r²SCAN+rVV10 with HSE06 band edges gives Fd-3m La2Zr2O7(110) on F-43m DyNiSb(110) (remark: 4f levels left out) a valence band offset of La2Zr2O7 with respect to DyNiSb of -3.88 eV and a conduction band offset of La2Zr2O7 with respect to DyNiSb of 1.23 eV. r²SCAN+rVV10 with HSE06 band edges predicts that vacancy-ordered double perovskite Cs2ZrCl6 (110) on cubic AlAs (110) has a valence band offset of Cs2ZrCl6 with respect to AlAs of -3.30 eV and a conduction band offset of Cs2ZrCl6 with respect to AlAs of -0.357 eV. r²SCAN+rVV10 with HSE06 band edges gives orthorhombic Sr2Nb2O7 (010) on cubic AlP (100), fit 2 a valence band offset of Sr2Nb2O7 with respect to AlP of -2.90 eV and a conduction band offset of Sr2Nb2O7 with respect to AlP of -1.11 eV. r²SCAN+rVV10 with HSE06 band edges gives trigonal GeO2 (10-10) on chalcopyrite CuBS2 (103) a valence band offset of GeO2 with respect to CuBS2 of -2.32 eV and a conduction band offset of GeO2 with respect to CuBS2 of 0.371 eV. r²SCAN+rVV10 with HSE06 band edges gives tetragonal NiSi3P4 (102) on rhombohedral BiAlO3 (11-20) a valence band offset of NiSi3P4 with respect to BiAlO3 of 2.99 eV and a conduction band offset of NiSi3P4 with respect to BiAlO3 of 0.226 eV. r²SCAN+rVV10 with HSE06 band edges predicts that orthorhombic ScAlN2 (110) [wurtzite (10-10)] on cubic Si (110), fit 2 has a valence band offset of ScAlN2 with respect to Si of -2.18 eV and a conduction band offset of ScAlN2 with respect to Si of 0.910 eV. r²SCAN+rVV10 with HSE06 band edges predicts that rhombohedral NaInSe2 (11-20) on hexagonal WSe2 (0001) has a valence band offset of NaInSe2 with respect to WSe2 of -0.558 eV and a conduction band offset of NaInSe2 with respect to WSe2 of -0.192 eV. r²SCAN+rVV10 with HSE06 band edges predicts that trigonal Si3N4 (10-10) on cubic AgCl (100), fit 2 has a valence band offset of Si3N4 with respect to AgCl of -0.565 eV and a conduction band offset of Si3N4 with respect to AgCl of 3.22 eV. r²SCAN+rVV10 with HSE06 band edges predicts that F-43m LiZnN(110) on R-3c Ga2O3(01-12) has a valence band offset of LiZnN with respect to Ga2O3 of 2.27 eV and a conduction band offset of LiZnN with respect to Ga2O3 of -0.466 eV. r²SCAN+rVV10 with HSE06 band edges gives trigonal Mg3Sb2 (10-11) on tetragonal SnO2 (100) a valence band offset of Mg3Sb2 with respect to SnO2 of 3.78 eV and a conduction band offset of Mg3Sb2 with respect to SnO2 of 1.44 eV. r²SCAN+rVV10 with HSE06 band edges predicts that orthorhombic Ca2Ge (100) on B1 MgO (100) has a valence band offset of Ca2Ge with respect to MgO of 4.43 eV and a conduction band offset of Ca2Ge with respect to MgO of -1.57 eV. r²SCAN+rVV10 with HSE06 band edges predicts that B1 MgO (100) on cubic BaO (100) has a valence band offset of MgO with respect to BaO of -1.10 eV and a conduction band offset of MgO with respect to BaO of 2.37 eV. r²SCAN+rVV10 with HSE06 band edges gives P212121 BeO2H2(001) on R-3m BaTiF6(11-20) a valence band offset of BeO2H2 with respect to BaTiF6 of 2.95 eV and a conduction band offset of BeO2H2 with respect to BaTiF6 of 3.91 eV. r²SCAN+rVV10 with HSE06 band edges predicts that rhombohedral LaAlO3 (11-20) on cubic CuCl (110) has a valence band offset of LaAlO3 with respect to CuCl of -1.97 eV and a conduction band offset of LaAlO3 with respect to CuCl of 0.906 eV. r²SCAN+rVV10 with HSE06 band edges gives monoclinic BiSe2 (100) on trigonal SrZn2As2 (10-11) a valence band offset of BiSe2 with respect to SrZn2As2 of -1.13 eV and a conduction band offset of BiSe2 with respect to SrZn2As2 of -1.28 eV. r²SCAN+rVV10 with HSE06 band edges gives orthorhombic LiC (101) on monoclinic In2Ge2O7 (110) a valence band offset of LiC with respect to In2Ge2O7 of 0.934 eV and a conduction band offset of LiC with respect to In2Ge2O7 of 1.70 eV.